First-principles data

crystal, space group, case, experimental value, theory, remark, result
Pb₈Sn₂S₈TeSe, "Amm2, orthorhombic", -, -, HSE, doubtful: the cell and its end members may not have kept one structure, mixing energy relative to Pb₄SnS₄Se and Pb₄SnS₄Te in the I4mm structure 5.658 meV atom⁻¹
MgAg₂GeO₄, "I4̄, tetragonal", "Ga substitutional on Mg (Ga_Mg), 1 in 4", -, r²SCAN, -, substitution energy 1.99 eV
2H-WS2, P63/mmc, "Mn substituting for W, 1 in 8", -, DFT-LDA, -, net spin magnetic moment per cell 1 μ_B; maximum site-projected spin moment 1.030 μ_B
Cd₄STe₃, "P4̄3m, cubic", -, -, GGA-PBEsol, -, heat of formation -0.41 eV atom⁻¹
MgBi2O6, P42/mnm, "Cr substituting for Bi, 1 in 8", -, r2SCAN+rVV10, -, net spin magnetic moment per cell 1 μ_B; maximum site-projected spin moment 0.903 μ_B
B2 TiRu, -, "Na substitutional on Ti (Na_Ti), 12.5% Na", -, rMS-RPBEl, -, density of states N(E) averaged over approximately EF ± 0.4 eV 0.468 states/eV per atom
NbPd₄, "I4/m, tetragonal", "(100) face, 9.4 Å film", -, r²SCAN, -, nearest-neighbor distance averaged over all atoms 2.688 Å; slab thickness d between the centres of the outermost atoms 8.612 Å; min. internuclear distance 2.650 Å
La3Pt2Zn4, C2/m, "neutral Zn vacancy (next to 1 Pt and 2 Zn), 27-atom cell, from the pure elements", -, HSE, doubtful: it includes the strain energy of another functional's geometry, E_f 1.00 eV
Ca10N4SeS3, P1, -, -, HSE, -, calculated VBM–CBM gap 2.31 eV
Sc3FeAg2, Cmmm, -, -, SevenNet-0 (machine-learned potential), -, heat of formation -0.27 eV atom⁻¹
Hf₄C₂AsSe, "P6̄m2, hexagonal", -, -, HSE, -, calculated VBM–CBM gap 0.00 eV
Hf2CrN3, Immm, "(001) surface, 18.4 Å film", -, HSEsol, -, net magnetization 0.52 μB per atom
Pt, P63/mmc, "(10-10) surface, 9.5 Å film", Pt (Fm-3m): mean surface energy = 2.28 J/m² (polycrystal), GGA-PBEsol, -, surface energy σ 1.60 J m-2
double perovskite Sc₂MnNiO₆, -, -, -, HISS, not the ground state, maximum site-projected spin moment 2.797 μ_B
body-centered cubic V, -, "(0001) face, 10.6 Å film", -, GGA-PBEsol, -, density of states N(E) averaged over approximately EF ± 0.2 eV 1.539 states/eV per atom
BaRhO₆I, "P312, trigonal", -, -, HSE, -, calculated largest energy gap near the Fermi level 3.408 eV; calculated electronic gap between occupied and empty levels 3.408 eV